DFT results

crystal & space group & case & method & result \\
\hline
Mg2CdZnSe4 & I-42m & temperature: 300 & r2SCAN+rVV10 & lattice thermal conductivity in its best direction at 300 K by the Boltzmann equation in r2SCAN 7.64 W/(m K); mean lattice thermal conductivity with one isotope of each element at 300 K by the Boltzmann equation in r2SCAN 7.44 W/(m K); share of the heat-carrying phonons' scattering that is by four-phonon collisions at 300 K by the Boltzmann equation in r2SCAN 16.5 %; free path beyond which half of the heat is carried at 300 K by the Boltzmann equation in r2SCAN 118.9 nm; lattice thermal conductivity along a at 300 K by the Boltzmann equation in r2SCAN 7.64 W/(m K); lattice thermal conductivity along b at 300 K by the Boltzmann equation in r2SCAN 7.64 W/(m K) \\
La$_{2}$(CN$_{2}$)$_{3}$ & C2/m, #12 & - & r2SCAN meta-GGA & lattice thermal conductivity in its best direction at 300 K by the Boltzmann equation in r2SCAN 7.67 W/(m K) \\
BaGe$_{2}$O$_{5}$ & Cmce, #64 & - & r2SCAN meta-GGA & lattice thermal conductivity in its best direction at 300 K by the Boltzmann equation in r2SCAN 6.53 W/(m K) \\
MgO & - & - & r2SCAN meta-GGA & lattice thermal conductivity in its best direction at 300 K by the Boltzmann equation in r2SCAN 58.15 W/(m K) \\
CuZn$_{3}$InS$_{5}$ & P1, #1 & - & r2SCAN+rVV10 & lattice thermal conductivity in its best direction at 300 K by the Boltzmann equation in r2SCAN 13.44 W/(m K) \\
CuAu-ordered InAlAs2 & P-4m2 & - & r2SCAN meta-GGA & lattice thermal conductivity in its best direction at 300 K by the Boltzmann equation in r2SCAN 27.92 W/(m K) \\
Mg2Si2Sb3P & C2 & - & r2SCAN meta-GGA & lattice thermal conductivity in its best direction at 300 K by the Boltzmann equation in r2SCAN 10.98 W/(m K) \\
MgGeTeO6 & P-31c & - & r2SCAN meta-GGA & lattice thermal conductivity in its best direction at 300 K by the Boltzmann equation in r2SCAN 14.61 W/(m K) \\
SrCu$_{2}$O$_{2}$ & I4$_{1}$/amd, #141 & - & r2SCAN meta-GGA & lattice thermal conductivity in its best direction at 300 K by the Boltzmann equation in r2SCAN 2.66 W/(m K) \\
Cu2InGaTe4 & I-4 & - & r2SCAN meta-GGA & lattice thermal conductivity in its best direction at 300 K by the Boltzmann equation in r2SCAN 7.93 W/(m K) \\
Mg2ZnTe3 & Cmc21 & temperature: 300 & r2SCAN meta-GGA & lattice thermal conductivity in its best direction at 300 K by the Boltzmann equation in r2SCAN 10.81 W/(m K); mean lattice thermal conductivity with one isotope of each element at 300 K by the Boltzmann equation in r2SCAN 10.02 W/(m K); share of the heat-carrying phonons' scattering that is by four-phonon collisions at 300 K by the Boltzmann equation in r2SCAN 17.4 %; free path beyond which half of the heat is carried at 300 K by the Boltzmann equation in r2SCAN 196.9 nm; lattice thermal conductivity along a at 300 K by the Boltzmann equation in r2SCAN 8.72 W/(m K); lattice thermal conductivity along b at 300 K by the Boltzmann equation in r2SCAN 9.58 W/(m K) \\
SrCu$_{2}$GeSe$_{4}$ & Ama2, #40 & - & r2SCAN meta-GGA & lattice thermal conductivity in its best direction at 300 K by the Boltzmann equation in r2SCAN 1.49 W/(m K); mean lattice thermal conductivity with one isotope of each element at 300 K by the Boltzmann equation in r2SCAN 1.32 W/(m K); share of the heat-carrying phonons' scattering that is by four-phonon collisions at 300 K by the Boltzmann equation in r2SCAN 6.8 %; free path beyond which half of the heat is carried at 300 K by the Boltzmann equation in r2SCAN 30.8 nm; lattice thermal conductivity along a at 300 K by the Boltzmann equation in r2SCAN 1.44 W/(m K); lattice thermal conductivity along b at 300 K by the Boltzmann equation in r2SCAN 1.00 W/(m K) \\
ZrSnO$_{4}$ & P2/c, #13 & temperature: 300 & r2SCAN+rVV10 & lattice thermal conductivity in its best direction at 300 K by the Boltzmann equation in r2SCAN 13.55 W/(m K); mean lattice thermal conductivity with one isotope of each element at 300 K by the Boltzmann equation in r2SCAN 12.20 W/(m K); share of the heat-carrying phonons' scattering that is by four-phonon collisions at 300 K by the Boltzmann equation in r2SCAN 2.7 %; free path beyond which half of the heat is carried at 300 K by the Boltzmann equation in r2SCAN 43.5 nm; lattice thermal conductivity along a at 300 K by the Boltzmann equation in r2SCAN 13.49 W/(m K); lattice thermal conductivity along b at 300 K by the Boltzmann equation in r2SCAN 9.63 W/(m K) \\
Mg$_{3}$TeSe$_{2}$ & Cc, #9 & - & r2SCAN meta-GGA & lattice thermal conductivity in its best direction at 300 K by the Boltzmann equation in r2SCAN 11.23 W/(m K) \\
Mg$_{4}$SiS$_{6}$ & Cc, #9 & - & r2SCAN meta-GGA & lattice thermal conductivity in its best direction at 300 K by the Boltzmann equation in r2SCAN 1.39 W/(m K) \\
Cd3ZnS4 & P-43m & - & r2SCAN+rVV10 & lattice thermal conductivity in its best direction at 300 K by the Boltzmann equation in r2SCAN 9.38 W/(m K) \\